First-principles data

amorphous In-Ga-Zn oxide (In:Ga:Zn = 5:1:3), O atom (bonded to 3 In and 1 Zn at 2.11 to 2.30 Å), defect-free, quenched sample 5 by LAK on r²SCAN geometries (remark: such values missed their lab check; a learned potential made the glass) → ¹⁷O quadrupolar coupling constant C_Q 3.00 MHz
indium gallium oxide (amorphous, 1 In per 2 Ga), O atom (of a hydroxyl; neighbours Ga at 2.06 Å (which has 6 O), Ga at 2.08 Å (4 O), In at 2.23 Å (6 O); H at 1.034 Å; 1.03 Å from the defect) at interstitial H (charge -1; as a hydroxyl; nearest metals In at 2.5 Å, In at 2.5 Å, Ga at 2.5 Å, Ga at 2.6 Å and In at 2.6 Å) by HSE06 on r²SCAN geometries (remark: such values missed their lab check; a learned potential made the glass; metals trap two of the electrons, and in HSE06 such forms are almost never as stable as charge +1) → ¹⁷O quadrupolar coupling constant C_Q -2.41 MHz, electric field gradient asymmetry parameter 0.86